Q: What does HISS give for a Na_Ga center in beta-Ga₂O₃ in C2/m (Ga site surrounded by 6 O atoms averaging 2.00 Å away, m_tot(q = +1) = 1 μB, m_tot(q = 0) = 0 μB) (remark: the host also self-traps holes; such values missed their lab check)?
A: The vertical luminescence energy for valence-band hole capture, initial defect charge 0 is 0.19 eV and the Franck-Condon photoionization energy for hole release from charge +1 is 3.06 eV.

Q: What does HISS give for Al_Si-C_Si in beta-N₄Si₃ (spin magnetic moments of 1 and 0 μB in charge states 0 and -1, respectively, metastable in charge state 0) (remark: such values missed their lab check)?
A: The vertical emission energy for radiative capture of an electron by the defect in charge state 0 is 4.23 eV, the Franck-Condon photoionization energy for electron release from charge -1 is 6.24 eV, the vertical luminescence energy for valence-band hole capture, initial defect charge -1 is 0.38 eV and the Franck-Condon photoionization energy for hole release from charge 0 is 2.39 eV.

Task: estimate the DFT (r2SCAN) result for Al_Si-Zr_Si in low quartz (O₂Si) (spin magnetic moments of 2 and 1 μB in charge states +1 and 0, respectively, metastable in charge state 0) (remark: it has rearranged away from the named sites; the same atoms are lower as another defect; one charge would lose its carrier to a band; such energies were too low in their lab check).
Answer: vertical emission energy for radiative capture of an electron by the defect in charge state +1 4.42 eV and Franck-Condon photoionization energy for hole release from charge +1 2.18 eV

Task: estimate the DD-r2SCAN result for Hᵢ-Oᵢ in m-HfO₂ (spin magnetic moments of 1 and 0 μB in charge states -2 and -3, respectively, metastable in charge state -3) (remark: one charge is never the lowest (negative U); the pair isn't bound at some charges; the host also self-traps holes; such values missed their lab check).
Answer: vertical luminescence energy for valence-band hole capture, initial defect charge -3 1.30 eV

Q: What does hybrid DFT (HSE06) give for Pt on Si's site next to S on Si's site in diamond cubic Si in Fd-3m (net spin 1 μB at charge -1 and 0 μB at charge -2, in a metastable form at charge -1) (remark: it has rearranged away from the named sites; one charge is never the lowest (negative U); such energies were too low in their lab check)?
A: The vertical emission energy for radiative capture of an electron by the defect in charge state -1 is 0.64 eV, the Franck-Condon photoionization energy for electron release from charge -2 is 0.90 eV, the vertical luminescence energy for valence-band hole capture, initial defect charge -2 is 0.24 eV and the Franck-Condon photoionization energy for hole release from charge -1 is 0.50 eV.

Q: What does HISS give for Ga_Al-V_N in wurtzite AlN (total spin moment of 0 μB in the +3 charge state and 1 μB in the +2 charge state) (remark: such values missed their lab check)?
A: The vertical emission energy for radiative capture of an electron by the defect in charge state +3 is 4.04 eV, the Franck-Condon photoionization energy for electron release from charge +2 is 6.47 eV, the vertical luminescence energy for valence-band hole capture, initial defect charge +2 is 0.14 eV and the Franck-Condon photoionization energy for hole release from charge +3 is 2.58 eV.

Task: estimate the hybrid DFT (HSE06) result for Mg_Si-Mg_Si in 4H-CSi (both defects at cubic (k) sites of the Si sublattice, net magnetic moment 2 μB when the charge is -2 and 1 μB when it is -3) (remark: the spin is unsure; the pair isn't bound at some charges; such energies were too low in their lab check).
Answer: vertical emission energy for radiative capture of an electron by the defect in charge state -2 1.35 eV, Franck-Condon photoionization energy for electron release from charge -3 1.95 eV, vertical luminescence energy for valence-band hole capture, initial defect charge -3 1.19 eV and Franck-Condon photoionization energy for hole release from charge -2 1.79 eV

Task: estimate the DD-r2SCAN result for Si on As's site next to a vacancy of As in zinc-blende GaAs in F-43m (net spin 0 μB at charge +2 and 1 μB at charge +1) (remark: one charge is never the lowest (negative U); such values missed their lab check).
Answer: vertical emission energy for radiative capture of an electron by the defect in charge state +2 0.59 eV and Franck-Condon photoionization energy for hole release from charge +2 0.76 eV

Task: estimate the HISS result for a Cr_Ti center in anatase O₂Ti (total spin moment of 1 μB in the +3 charge state and 2 μB in the +2 charge state) (remark: the same atoms are lower as another defect; the spin is unsure; such values missed their lab check).
Answer: vertical emission energy for radiative capture of an electron by the defect in charge state +3 2.48 eV

Q: What does DFT (r2SCAN) give for Co on Y's site in cubic Y2O3 in Ia-3 (on the Y site with 6 O neighbours at a mean 2.28 Å, net spin 4 μB at charge 0 and 3 μB at charge -1) (remark: such energies were too low in their lab check)?
A: The vertical emission energy for radiative capture of an electron by the defect in charge state 0 is 1.88 eV and the Franck-Condon photoionization energy for electron release from charge -1 is 3.85 eV.

Q: What does DD-r2SCAN give for an As_B center in zinc-blende AsB (total spin moment of 1 μB in the +1 charge state and 0 μB in the 0 charge state) (remark: such values missed their lab check)?
A: The vertical emission energy for radiative capture of an electron by the defect in charge state +1 is 0.54 eV, the Franck-Condon photoionization energy for electron release from charge 0 is 0.65 eV, the vertical luminescence energy for valence-band hole capture, initial defect charge 0 is 1.23 eV and the Franck-Condon photoionization energy for hole release from charge +1 is 1.34 eV.

Q: What does hybrid DFT (HSE06) give for a V_Cu center in Cu₂O in Pn3̄m (spin magnetic moments of 1 and 0 μB in charge states 0 and -1, respectively, metastable in charge state 0) (remark: such energies were too low in their lab check)?
A: The vertical emission energy for radiative capture of an electron by the defect in charge state 0 is 1.61 eV, the Franck-Condon photoionization energy for electron release from charge -1 is 1.77 eV, the vertical luminescence energy for valence-band hole capture, initial defect charge -1 is 0.27 eV and the Franck-Condon photoionization energy for hole release from charge 0 is 0.42 eV.